## the Si adatom on Si-terminated MnP-type IrSi(011), ideal cut, lowest-energy termination
RPBE + transition-state theory with r²SCAN vibrations results
remark: the same calculation in r2SCAN missed its lab check on pure metals' adatoms; the perfect crystal would probably distort at 0 K; the crystal distorts easily, so it may depend on the cell; may not be converged with the cell's size
log10 of the surface mass-transport diffusivity δD (cm³/s) at 100 °C across [100], stoichiometric crystal: -27.0
log10 of the surface mass-transport diffusivity δD (cm³/s) at 300 °C across [100], stoichiometric crystal: -21.1
log10 of the surface mass-transport diffusivity δD (cm³/s) at 400 °C across [100], stoichiometric crystal: -19.5

## the Si vacancy on Si-terminated fluorite NiSi2(111), ideal cut, lowest-energy termination
PBEsol + transition-state theory with r²SCAN vibrations results
remark: the same calculation in r2SCAN missed its lab check on pure metals' adatoms; which defect holds an off-stoichiometry is unsure; this ideal face wouldn't be stable in equilibrium
decimal logarithm of the thickness-weighted surface mass diffusivity δD in cm³/s at 100 °C in the stoichiometric crystal: -33.9
decimal logarithm of the thickness-weighted surface mass diffusivity δD in cm³/s at 300 °C in the stoichiometric crystal: -25.4
decimal logarithm of the thickness-weighted surface mass diffusivity δD in cm³/s at 400 °C in the stoichiometric crystal: -23.0